Computed values

r2SCAN predicts that ε-AuSn2 (relaxed using the r2SCAN functional, a the shortest axis and c the longest) has a specific Sharvin conductance, (001) plane of 0.237 ×10¹⁵ S/m², a specific Sharvin conductance, (100) plane of 0.306 ×10¹⁵ S/m², a specific Sharvin conductance, (010) plane of 0.302 ×10¹⁵ S/m², a specific Sharvin conductance, (110) plane of 0.306 ×10¹⁵ S/m², a specific Sharvin conductance, (101) plane of 0.296 ×10¹⁵ S/m² and a specific Sharvin conductance, (011) plane of 0.287 ×10¹⁵ S/m².
HISS predicts that substitutional N at the O site in a-InGaZnO with In:Ga:Zn = 3:1:2 (EF = E_CBM, μ referenced to ½N2 and ½O2) (remark: a learned potential made the glass; not checked against measurements, and a related check on crystals missed; a single hole may be bound too weakly) has a standard deviation of the formation energy over sites, charge state 0 of 0.15 eV.
PBEsol ΔSCF on HSE06 geometries predicts that an O atom (bonded to 2 Si at 1.62 to 1.63 Å with an angle of 132°; 4.6 Å into the amorphous Si4O5N2 from the interface) in a stack of Si4O5N2 on Si(001) (remark: atoms' shifts narrowly missed their lab check; one small model of the interface) has an O 1s chemical shift from the average binding energy in the bulk-like region of the amorphous Si4O5N2 of -0.03 eV, an initial-state O 1s core-level shift with respect to the average line position inside the a-Si4O5N2 of 0.02 eV and a final-state (relaxation) component of the O 1s chemical shift referenced to the mean peak position inside the amorphous Si4O5N2 of -0.05 eV.
optB88-vdW//rev-vdW-DF2 gives CH2CHCCH adsorbed on Si-terminated IrSi(011) (axes b < a < c) (remark: the same calculation in rev-vdW-DF2 missed its lab check on binding energies) a ΔG_ads (harmonic approximation, 200 °C, 10 Pa) of -1.02 eV, a ΔG_ads (harmonic approximation, 300 °C, 10 Pa) of -0.71 eV and a ΔG_ads (harmonic approximation, 400 °C, 10 Pa) of -0.40 eV.
harmonic transition-state theory on rev-vdW-DF2 predicts that AlH(CH3)2Cl(ads) → Al(CH3)2Cl(ads) + H(ads) on CoAl(110) with mixed Al/Co termination (remark: this method missed its lab check on barriers; the barrier may be too low, as DFT didn't follow the whole path) has a log10 k_fwd (s⁻¹) at 200 °C of 8.6, a log10 k_fwd (s⁻¹) at 300 °C of 9.2, a log10 k_fwd (s⁻¹) at 400 °C of 9.7 and a log10 kb (s⁻¹ per site, unit coverages) at 300 °C of 5.9.
DD-RSH-CAM gives Ru on Si's site in 4H-SiC (space group P63mc) (on the 2b site with 4 C neighbours at a mean 1.89 Å) (remark: less sure for a partly filled d or f shell; a charge may not be stable) a double donor level (+/2+) above Ev of 0.09 eV and a double donor level (+/2+) below Ec of 3.25 eV.
one-shot HSE06 on r²SCAN+rVV10 orbitals and geometries predicts that a free-standing (111) slab of polar orthorhombic (Pca21) Hf0.5Zr0.5O2 with 6 cation layers (spontaneous polarization along c, Hf/Zr/Hf/Zr plane sequence, bare slab) (remark: not checked against measurements; includes the effect of the field from its faces' net charge) has a surface excess energy per unit area relative to the parent crystal, averaged over both sides of 1.322 J/m^2 and an energy with respect to the bulk monoclinic (P21/c) phase of 378.2 meV per cation.
rev-vdW-DF2//r²SCAN+rVV10 gives the etch step *AlBr + *Br → AlBr2(g) (the Al is an adatom, and takes Br from the terrace) on NiAl(110), terrace coverage 1.1 Br/nm² (simulation cell with a 0.92 nm² cross-section parallel to the surface) (remark: not checked against measurements; a higher saddle may lie on the way) an activation barrier of 0.10 eV and a reverse barrier from the adsorbed products of 0.32 eV.
r²SCAN ΔSCF on HSE06+D3(BJ) geometries gives a Hf atom (bonded to 5 O at 1.93 to 2.13 Å; 2.6 Å from the defect's centre; 2.2 Å into the amorphous HfO2 from the interface) at an O vacancy (charge +2; 2.1 Å into the amorphous HfO2 from the interface) in a stack of amorphous HfO2 on monolayer MoS2 (remark: atoms' shifts narrowly missed their lab check; one small model of the interface; the frozen core made Hf's shifts 21% too large in test molecules) a Hf 4f binding energy shift relative to the average inside the defect-free amorphous HfO2 of 0.20 eV.
r2SCAN predicts that Pca2₁ ZrO2:N (3.12% anion-site substitution, 1.56% of O sites vacant for charge compensation) (Zr32O61N2 supercell, cell shape and volume relaxed to zero stress) (remark: not checked against measurements) has a unit-cell dimension a of 5.281 Å, a b-axis lattice constant of 5.075 Å and a cell parameter c of 5.116 Å.
r2SCAN predicts that a Ga atom (bonded to 5 O; to 4 O without the defect; 3.88 Å from the defect) at an O vacancy holding two H (charge 0; as two H on metals; the missing O was bonded to 3 Ga; nearest metals Ga at 1.6 Å, Ga at 2.2 Å, Ga at 3.1 Å, Zn at 3.2 Å and Ga at 3.3 Å) in a-GaZnO (Ga:Zn = 2:1) (remark: not checked against measurements; a learned potential made the glass; with the core hole its sign may differ) has an initial-state Ga 1s core-level shift (CLS) from the mean Ga binding energy in the defect-free film of -0.08 eV and an initial-state gallium 1s core-electron binding energy minus that of the same atom without the defect of -0.38 eV.
LAK on r²SCAN geometries predicts that β-phase Ga2O3 (C2/m) doped on Ga sites to Ta/(Ta + Ga) = 2.5 at.% (9.5×10²⁰ Ta atoms/cm³) (uncharged dopants in a regular array, each next to 6 oxygen atoms, r2SCAN lattice as before doping, SOC ignored) (remark: not checked against measurements) has a mean energy of the lowest majority-spin Ta d level in the conduction band (above the valence band edge) of 3.33 eV, a bottom of the lowest majority-spin Ta d level in the conduction band (above the valence band edge) of 3.21 eV, a top of the lowest majority-spin Ta d level in the conduction band (above the valence band edge) of 3.44 eV, an occupancy of the lowest majority-spin Ta d resonance in the conduction band of 100 % and a share on Ta of the lowest majority-spin Ta d level in the conduction band of 76 %.
r²SCAN+rVV10//rev-vdW-DF2 predicts that MoCl4 on Mo(110) with 7.1 preadsorbed NH per nm² (1.12 nm² of surface per periodic cell) (remark: the same calculation in rev-vdW-DF2 missed its lab check on clean surfaces; the layer rearranges into a higher form than its reference, and a lower one may exist; it may split as it lands; an adsorbed state may be short-lived; the layer has a lower arrangement that the search missed; the search may have missed a lower arrangement of the layer) has a ΔΔE_ads vs. clean surface (positive = weaker binding) of 0.87 eV.
LDA on r²SCAN+rVV10 geometries gives Ce in place of Zr at the 180° domain wall on (010) in polar orthorhombic (Pca21) ZrO2 (with the tetragonal pattern kept and the polar layers in register, charge 0, defect at (0, 0, 0) of the non-polar parent's cell, one defect per 54 Å² of wall) (remark: not checked against measurements) a defect–domain-wall binding energy (positive = attractive) of 0.323 eV and a magnitude of the defect energy difference between the two domains of 0.001 eV.
PBEsol on r²SCAN geometries predicts that Ge in solid solution in TiSi2 (space group Fddd) (element-rich limits at μi = μi(pure element) or where a vacancy formation energy reaches zero, other compounds neglected) (remark: the same calculation in r2SCAN missed its lab check) has an equilibrium activation energy Q for diffusion via Si vacancies in the Ti-rich limit, measured from its lowest-energy site of 2.43 eV and an equilibrium activation energy Q for diffusion via Si vacancies in the Si-rich limit, measured from its lowest-energy site of 3.43 eV.
r²SCAN+rVV10 predicts that the reaction O-HfCl3* + glycol → O-HfCl2(OCH2CH2OH)* + HCl (co-reactant's ligand exchange; following O-H* + HfCl4 → O-HfCl3* + HCl; the grafted Hf is bonded to one O and one OH of the surface) on α-cristobalite SiO2(101) with 4.9 single silanols per nm² (1.63 nm² cell) (remark: this method missed its lab check on barriers; a lower path may exist) has an Ea from the adsorbed state of 0.81 eV, an apparent barrier referenced to separated reactants of -0.79 eV, a reverse barrier from the adsorbed products of 0.07 eV and an Ea,overall incl. desorption (largest energy increase from any state to a later one) of 1.19 eV.
PBEsol ΔSCF on r²SCAN+rVV10 geometries gives an F atom (in F3S; bonded to S; one of 3 alike) of reacted SF6 (split into F3S (on Co) and 3 × F (on Si)) on bare CoSi2(111), ending in a Si-Co-Si trilayer (coverage 0.91 per nm²) (remark: its lab check passed, but had no case like this; other products may be lower) a F 1s core-electron binding energy (CEBE) from EF on a scale anchored to one measured line of 686.36 eV.
PBEsol on r²SCAN geometries gives H interstitial at the (112) coherent twin boundary in W (space group Im-3m) (remark: not checked against measurements) a segregation energy at the lowest-energy site in the fault (negative = bound) of -0.634 eV.
detailed balance with unit sticking on optB88-vdW//rev-vdW-DF2 predicts that CH2CHCHCO* on Ir(211) (remark: the same calculation in rev-vdW-DF2 missed its lab check on binding energies) has a log10 of the thermal desorption rate constant k_des in s⁻¹ at 200 °C of -17.4, a log10 of the thermal desorption rate constant k_des in s⁻¹ at 300 °C of -11.2 and a log10 of the thermal desorption rate constant k_des in s⁻¹ at 400 °C of -6.8.
ωB97X-D3(BJ) gives gaseous SiCl3⁻ (singlet, anion of: silicon trichloride) a zero-point vibrational energy of 0.109 eV.
ωB97X-D3(BJ) gives gaseous W(CO)2 (name: dicarbonyltungsten) a Hirshfeld charge on W of 0.33 e, a Hirshfeld charge q(CO) of each carbonyl ligand of -0.17 e, a W Hirshfeld spin population of 1.82 and a Hirshfeld α − β electron population per carbonyl ligand of 0.09.
r²SCAN ΔSCF on HSE06 geometries predicts that a Si atom (bonded to 1 H at 1.46 Å, 1 O at 1.66 Å and 2 Si at 2.37 to 2.38 Å; bonded to the added H; 2.6 Å into the Si from the interface) at a regular Si-Si bond with added H and Cl (charge 0; 1.0 Å into the Si from the interface) in a stack of structural model 2 of SiO2 on (001)-oriented Si (remark: atoms' shifts narrowly missed their lab check; one small model of the interface; the frozen core made Si's shifts 12% too large in test molecules) has a Si 2p core-level shift relative to the same atom in the defect-free structure of 0.02 eV.
r²SCAN+rVV10 on r²SCAN geometries predicts that an additional Cu atom dissolved in a-SiC:H (42% H) (in the 0 charge state, mean over the most stable site of each cell) (remark: not checked against measurements; the glass is a bond-switching model) has a solution energy referenced to bulk Cu of 1.74 eV and a formation energy with μ_Cu set to the energy of an isolated Cu atom of -2.39 eV.
HSE06 on r²SCAN geometries predicts that an H atom (neighbours Ga at 1.73 Å (which has 3 O), Zn at 1.84 Å (3 O); nearest O at 2.63 and 2.65 Å) at an O vacancy holding one H (charge 0; as H on metal; the missing O was bonded to 2 Ga and 2 Zn; nearest metals Ga at 1.6 Å, Ga at 1.7 Å, Zn at 2.1 Å, Zn at 2.4 Å and Zn at 2.9 Å) in amorphous Ga-Zn oxide (Ga:Zn = 1:1) (remark: a learned potential made the glass; this form is never the stable one in HSE06) has a site-projected s spin magnetisation (PAW sphere) of 0.065 electrons.